Calculated properties

According to Stillinger-Weber (force field), ordered Cd0.75Hg0.25S0.75Se0.25 (P3m1) (+3.6% [1-100]/[11-20] shear strain) has an energy relative to the unstrained cell of 3.658 meV/atom and a shear stress of 1.263 GPa. According to MACE-MPA-0 (machine-learned potential), TaNb3As2Bi2 (Pmm2) (+3% uniaxial strain along [001]) has an energy relative to the unstrained cell of 3.823 meV/atom and a uniaxial stress, positive in tension of 1.956 GPa. At the PBEsol level, ordered Hf0.5Ti0.5Ge (Pmma) (biaxially strained by +2.4% in the (001) plane) (remark: doubtful) shows an energy relative to the unstrained cell of 12.56 meV/atom. At the PBE+D3(BJ) level, SnGeO4 (I-4m2) (+1.2% uniaxial strain along [001]) shows an energy relative to the unstrained cell of 0.789 meV/atom and a uniaxial stress, positive in tension of 1.597 GPa.